Computed values

formula & space group & case & theory & remark & result & expt. \\
\hline
Mo3RuC2N2 & P-3m1 & W substituting for Mo (next to 3 C and 3 N), 1 in 12 & r²SCAN+SOC & - & average DOS within approximately ±0.4 eV of the Fermi level 0.531 states/eV per atom & - \\
Hf5CuZn4 & P4/mmm & (110) surface, 9.2 Å film & r2SCAN meta-GGA & - & nearest-neighbor distance averaged over all atoms 2.788 Å; distance between the top and bottom atomic planes of the slab 7.051 Å; min. internuclear distance 2.644 Å & - \\
ordered Sn0.4Si0.1Ge0.5 & #8 & - & r2SCAN meta-GGA & - & a 14.10 Å; unit cell dimension b 4.239 Å; length of lattice vector c 10.43 Å & - \\
Ga3PdCa3Ge2 & #157 & neutral Ge-on-Pd antisite defect (Ge_Pd), 54-atom supercell, elemental reference states & optB88-vdW & doubtful: it includes the strain energy of another functional's geometry & E_form 0.90 eV & - \\
IrRuO4 & #109 & - & DFT-LDA & - & computed band gap Eg 0.00 eV & - \\
ZrGeO4 (zirconium germanate) & #88 & (1 0 1) surface, 13.3-Å-thick slab & LAK & - & electron affinity (EA) 2.28 eV & - \\
SnPdS4 & #12 & neutral S-on-Sn antisite defect (S_Sn), 36-atom supercell, elemental reference states & HSE06+D3(BJ) & doubtful: it includes the strain energy of another functional's geometry & E_form 3.66 eV & - \\
GaCuGe3 & #152 & - & DFT (PBEsol) & doubtful & formation energy referenced to the P3121 phases of CuGe4 and CuGa4 -4.017 meV atom⁻¹ & - \\
(1 1 0)-oriented AlIn2As3 surface & #20 & 16.9-Å-thick slab & HSE06 hybrid DFT & - & electron affinity (EA) 3.58 eV & - \\
ZnAg2AsSe3S & #1 & - & PET-MAD-S 1.6 (machine-learned potential) & - & volume 24.8 Å³ per atom & - \\
Al2Ti5N3 & #166 & neutral vacancy on the Ti sublattice (V_Ti) (site 1 of 3), 40-atom supercell, elemental reference states & DFT (PBEsol) & - & E_form 4.02 eV & - \\
TlLi2AsI6 & - & slab cut parallel to the (11-20) plane, thickness t ≈ 11 Å (ordered-cell indices), Br substitution at the outermost I sites & HSE06 hybrid DFT & doubtful: a label or description may not fit the structure that was computed & computed band gap Eg 2.41 eV & - \\
CaSb2F12 & - & neutral vacancy on the F sublattice (V_F) (site 1 of 6) in a sheet, 30-atom supercell, elemental reference states & DFT (PBEsol) & - & E_form 3.63 eV & - \\
CuPt2 & #2 & - & r2SCAN meta-GGA & - & average DOS within approximately ±0.4 eV of the Fermi level 0.818 states/eV per atom & - \\
ScCsS2 & #160 & neutral vacancy on the S sublattice (V_S) (site 1 of 2), 28-atom host supercell & r²SCAN+rVV10 & doubtful: the moment doesn't fit the electron count, so bands are partly filled on this k-mesh & total spin moment ms of the cell 0.979 Bohr magnetons; largest single-site spin moment (m_max) 0.071 Bohr magnetons & - \\
Sr2CrTaO6 & I4/m & In substituting for Sr, 1 in 8 & HSE06 hybrid DFT & not the ground state; doubtful & computed maximum gap around the Fermi energy 1.264 eV & - \\
(1 1 0)-oriented InIrZrMg surface & #216 & 4.6-Å-thick slab & r2SCAN meta-GGA & - & surface energy σ 1.45 J/m² & - \\
Cd5STe2Se2 & #12 & - & OFR2 & doubtful: it includes the strain energy of another functional's geometry & formation energy referenced to the I4/m phases of Cd5SSe4 and Cd5STe4 13.35 meV atom⁻¹ & - \\
MgYAl & P63/mmc & (10-10) surface, 13.1 Å film & HSE06 hybrid DFT & - & average DOS within approximately ±0.2 eV of the Fermi level 0.663 states/eV per atom & - \\
CeS2 (cerium disulfide) & #129 & (1 0 0) surface, 8.0-Å-thick slab & HSE06 hybrid DFT & doubtful: this k-mesh is coarse for a metal & valence band maximum below the vacuum level 6.92 eV & - \\
Pd6TaHf & #194 & neutral Pd-on-Ta antisite defect (Pd_Ta), 48-atom supercell, elemental reference states & r2SCAN meta-GGA & - & E_form 0.19 eV & - \\
Cs4SSe & R-3m & I substituting for S, 1 in 4 & HSE06 hybrid DFT & - & largest single-site spin moment (m_max) 0.007 Bohr magnetons & - \\
(0 0 1)-oriented Al8Ir2V surface & #71 & 5.5-Å-thick slab & DFT (PBEsol) & - & surface energy σ 2.15 J/m² & - \\
NiCdRb2F6 & #225 & - & RS-DDH & not the ground state & computed maximum gap around the Fermi energy 7.359 eV; computed energy gap between occupied and unoccupied states 7.359 eV; largest single-site spin moment (m_max) 1.814 Bohr magnetons & - \\
NiPdHf2Si2 & #160 & - & r2SCAN meta-GGA & - & incompressibility 160 GPa & - \\
CrAs2 & Pnn2 & neutral Cr-on-As antisite, 36-atom cell & DFT (PBEsol) & - & total spin moment ms of the cell 0.927 Bohr magnetons; largest single-site spin moment (m_max) 2.261 Bohr magnetons & - \\
TaP (tantalum phosphide) & #109 & Sc substituting for Ta (Sc_Ta), sublattice concentration 1/18 & HSE06 hybrid DFT & doubtful: it includes the strain energy of another functional's geometry & substitution energy 0.27 eV & - \\
(0 0 1)-oriented IrTiGe surface & #62 & 3.7-Å-thick slab & DFT (PBEsol) & - & vacuum work function 3.67 eV & - \\
gamma′-GaSe & R-3m & sheet, 1 layer & PBEsol+D3(BJ) & - & electron affinity (EA) 3.88 eV & GaSe (phase not stated): electron affinity 3.35 eV \\
FeSi-type TcSi & - & Al substituting for Si (Al_Si), sublattice concentration 1/16 & r2SCAN meta-GGA & - & a 4.752 Å; mean distance between the dopant and its 13 nearest neighbours 2.736 Å; change in cell volume per atom 0.452 % & - \\
HfSbSe4 & C2/m & sheet, 2 layers & r²SCAN+D3(BJ) & - & cleavage energy Ecl 0.34 J/m² & - \\
LaRh2B2N & I4/mmm & (100) surface, 7.7 Å film & r²SCAN+rVV10 & - & surface energy σ 2.28 J/m² & - \\